Calculated properties

Q: What does rev-vdW-DF2 give for ordered Sb2Se0.5S0.5 (#156)?
A: The cell volume per atom is 27.5 Å³ per atom.

Task: estimate the PBEsol result for ordered Mg0.5Cd0.5Se (#166).
Answer: cell volume per atom 21.4 Å³ per atom

Task: estimate the rVV10 result for Ca3H2I4 (#139).
Answer: cell volume per atom 37.9 Å³ per atom

Task: estimate the rev-vdW-DF2 result for GeSb2Te4 (R3m) (-3% biaxial strain in the (0001) plane).
Answer: strain energy 13.47 meV/atom and average of the two in-plane principal stresses (tension taken as positive) -2.153 GPa